With HISS, we obtain for TiRh2Al3 (P4/mmm, #123) an elastic stiffness c33 of 216.1 GPa, an elastic stiffness c44 of 134.3 GPa, a VRH Poisson's ratio of 0.257, a longitudinal sound speed in the polycrystalline material of 6.863 km/s, a shear sound speed (polycrystalline) of 3.927 km/s and a Debye temperature Θ_D from the average sound velocity of 539.6 K. Calculations on BeS (P-3m1, #164) (-3% biaxial strain in the (0001) plane, other dimensions held) with GLLB-SC yield a theoretical band gap of 5.39 eV. Experimentally, unstrained BeS (F-43m) has a band gap of 5.5 eV. Calculations on W4Mo3 (R3m, #160) with DFT-HSE06 yield a ΔE_f of 0.00 eV/atom. Calculations on CdZn3Hg2S5Se (Cm, #8) (+3.6% biaxial strain in the (001) plane) with DFT-HSE06 yield a minimum optical phonon frequency ω_min at the Γ point (imaginary modes negative) of 21.66 cm⁻¹.